First-principles data

- rhombohedral Cr2AlC (11-20) surface [No. 160], 4.2 Å film: r2SCAN DOS within ~0.2 eV of EF 0.450 states/eV per atom, spin polarization near the Fermi level 8.47 %, maximum local spin moment 2.577 Bohr magnetons
- Mg2ZnO3 [Cmmm]: DD-PBE0 calculated largest eigenvalue gap in the neighborhood of the Fermi level 5.062 eV, calculated E_LUMO − E_HOMO 5.062 eV
- tetragonal MgLa2Al (110) surface [No. 123], 5.3 Å film: LDA work function φ 3.44 eV
- tetragonal Ti2W2CN [No. 119]: PBEsol formation energy per atom -0.66 eV per atom
- tetragonal V8Au (110) surface [No. 139], 12.5 Å film: rev-vdW-DF2 calculated bandgap 0.00 eV
- AgGaTe2 [I-42d], As substituting for Te, 6.25% As: r2SCAN length of lattice vector a 6.328 Å, c lattice constant 12.07 Å, average distance from the impurity site to the 4 nearest atoms 2.487 Å, relative variation of the volume per atom -1.635 %
- hexagonal FePdNi6 [No. 187], neutral Ni vacancy (V_Ni) (site 2 of 2), 24-atom cell: r2SCAN DOS within ~0.4 eV of EF 1.016 states/eV per atom, spin polarization near the Fermi level -69.50 %, total spin moment ms of the cell 22.6 Bohr magnetons, maximum local spin moment 3.196 Bohr magnetons
- fluorite-type PtSn2: rev-vdW-DF2 DOS within ~0.4 eV of EF 0.374 states/eV per atom
- trigonal CrWCN [No. 156], S on the N site (S_N), 1 in 9: rMS-RPBEl DOS within ~0.4 eV of EF 0.534 states/eV per atom
- Ca3PtGa3Sn2 [P-62m], (10-10) surface, 18.7 Å film: r2SCAN+SOC DOS within ~0.2 eV of EF 0.439 states/eV per atom
- monoclinic Y4N2STeSe [No. 8]: r2SCAN density 4.946 g/cm³, ⟨dNN⟩ 2.412 Å, length of lattice vector a 13.55 Å, unit-cell parameter b 3.968 Å, c lattice constant 10.29 Å, lattice parameter β (conventional cell) 131.0 °
- monoclinic H2V2O5 [No. 12]: r2SCAN shortest interatomic distance 1.003 Å
- AuCuSn [P4/nmm]: PBEsol (remark: doubtful: two programs disagree under PBEsol) optical reflectivity at a wavelength of 589 nm 78.69 %, index of refraction at 193 nm 0.951
- L21 MnCo2Sn, Bi on the Sn site (Bi_Sn), 1 in 8: r2SCAN length of lattice vector a 5.970 Å, average distance from the impurity site to the 8 nearest atoms 2.608 Å, relative variation of the volume per atom 0.958 %
- β-TeO3, Lu on the Te site (Lu_Te), 25% Lu: r2SCAN length of lattice vector a 5.014 Å, c lattice constant 14.32 Å, average distance from the impurity site to the 6 nearest atoms 2.169 Å, relative variation of the volume per atom 12.62 %
- orthorhombic MnFeCo3Ni3 [No. 47], vanadium on the Mn site, 1 in 4: MACE-MPA-0 (machine-learned potential) ΔE_sub -0.56 eV
- Zn8S4Se3Te [Pmm2], neutral Se vacancy (site 2 of 2), 32-atom cell: HSE06 calculated largest eigenvalue gap in the neighborhood of the Fermi level 1.995 eV, calculated E_LUMO − E_HOMO 1.995 eV
- hexagonal HfCo2Ga [No. 194], W on the Hf site (W_Hf), 25% W: HSE06 DOS within ~0.4 eV of EF 0.497 states/eV per atom
- orthorhombic PtPd5GeSi2 (010) surface [No. 38], 16.7 Å film: LDA work function φ 4.86 eV
- monoclinic RbVP2S7 [No. 5], Br on the S site (Br_S) (site 2 of 4), 1 in 28: r2SCAN+D3(BJ) total spin moment ms of the cell 9 Bohr magnetons, maximum local spin moment 2.221 Bohr magnetons
- trigonal InGa7Te3Se5 [No. 156]: r2SCAN+D3(BJ) length of lattice vector a 3.910 Å, c lattice constant 33.09 Å
- orthorhombic TaCo6Al5 [No. 65]: PBEsol lowest optical-branch frequency at the BZ center (negative for an imaginary mode) 139.7 cm⁻¹
- tetragonal MgBeSn2As4 (100) surface [No. 82], 14.4 Å film: vdW-DF2 (remark: doubtful: it includes the strain energy of another functional's geometry) surface energy σ 0.69 J m-2
- tetragonal Fe3B2 (101) surface [No. 127], 5.0 Å film: HSE06 DOS within ~0.2 eV of EF 0.259 states/eV per atom, spin polarization near the Fermi level 15.39 %, maximum local spin moment 3.091 Bohr magnetons
- Ta2Nb4CN5 [P-6m2], P substituting for N (site 1 of 3), 1 in 20: r2SCAN+D3(BJ) DOS within ~0.4 eV of EF 0.286 states/eV per atom
- V7Mo [R-3m], Ta substituting for Mo, 1 in 4: r2SCAN ΔE_sub 0.47 eV
- tetragonal Mg2La4Ir5RhGa8 [No. 121]: PBEsol volume 19.2 Å³/atom
- orthorhombic Ba2Ag4SbAs3 [No. 21], Sn on the As site (Sn_As) (5-fold site), 1 in 9: N12 (remark: doubtful: it includes the strain energy of another functional's geometry) ΔE_sub 0.61 eV
- orthorhombic MgVO3 (110) surface [No. 63], 9.3 Å film: r2SCAN valence band maximum below the vacuum level 4.48 eV
- delafossite ScAgO2 (11-20) surface [No. 166], 6.4 Å film: optB88-vdW surface energy σ 1.23 J m-2
- Mo2S3 [P21/m]: LAK DOS within ~0.4 eV of EF 0.362 states/eV per atom
- triclinic CuAg3Pb2Te6 [No. 1]: PBEsol average distance d_avg from Ag to the 4 nearest atoms 2.728 Å